[transition-state theory on optB88-vdW//r2SCAN+rVV10] amorphous SiO2 with 4.1 OH/nm², reaction [C4H12NSi]* + Mo(CO)6 → [C4H12NSi]Mo(CO)5* + CO at a full inhibitor layer of bis(dimethylamino)dimethylsilane (bound by SiMe2(NMe2)2 + H* → SiC4H12N* + C2H7N; 2.1 per nm²), 1.45 nm² cell, gas at 10 Pa (remark: not checked against measurements; one patch of a glass that a learned potential made; the slab has a lower form; with estimated vibrations): log10 of the forward rate constant from the adsorbed state (s⁻¹) at 250 °C = -3.6
[r2SCAN with HSE06 band edges] rutile GeO2, O-site B (B_O), with the pure elements as reservoirs (remark: an unsure finite-size correction; not checked against measurements): defect formation enthalpy with the Fermi energy at midgap = 3.63 eV, energetically most favorable charge state, Fermi level halfway between VBM and CBM = 4 e
[transition-state theory on HSE06-D3(BJ)//r2SCAN+rVV10] a-Si3N4 with coverages of 4.3 nm⁻² for F and 4.3 nm⁻² for NH, etch step (*N)2SiF2 + FNO(g) → (*N)SiF3 + *N(NO) (FNO breaking the Si-N back bond; once the site has reacted with 1 HF), at the Si that starts bonded to F at 1.58, F at 1.58, N at 1.72 and N at 1.74 Å, whose 1.72 Å bond breaks, 1.16 nm² cell (remark: r2SCAN+rVV10 missed its lab check on barriers; a lower path may exist; its edge-sharing tetrahedra may be unusually reactive; one patch of a glass that a learned potential made; one site of one small amorphous model; the surface is metastable, as it has a lower form): log base 10 of the number of barrier crossings per second per open site from the gas at 25 °C and 1 Torr = -9.1, log base 10 of the number of barrier crossings per second per open site from the gas at 250 °C and 1 Torr = -4.7, log base 10 of the number of barrier crossings per second per open site from the gas at 600 °C and 1 Torr = -2.1, base-10 logarithm of the first-order rate constant in s⁻¹ for reaction of the adsorbed reactant at 25 °C = -4.0, base-10 logarithm of the first-order rate constant in s⁻¹ for reaction of the adsorbed reactant at 250 °C = 2.6, base-10 logarithm of the first-order rate constant in s⁻¹ for reaction of the adsorbed reactant at 600 °C = 6.0
[harmonic transition-state theory on optB88-vdW//rev-vdW-DF2] reaction AlCl3* + CoCl2* → AlCl4* + CoCl* on the Al/Co-terminated CoAl(110) surface (remark: the same calculation in rev-vdW-DF2 missed its lab check on barriers; a bond is so stretched that an adsorbate may be little more than its pieces; the program warned about an electronic state; only an estimate, as no saddle converged): log10 kb (s⁻¹ per site, unit coverages) at 300 °C = -2.1